Simulation summary

Compound; Method; Remark; Result
orthorhombic YF3 (010) deposited on orthorhombic GeSe (001); r2SCAN+rVV10 with HSE06 band edges; -; "barrier height for holes going from YF3 to GeSe -5.61 eV; barrier height for electrons going from GeSe to YF3 3.37 eV"
fcc Au (111)/hexagonal Sr3GaN3 (0001) stack; r2SCAN+rVV10; this method failed a lab check: work of separation; work of separation (WoS) 1.32 J/m2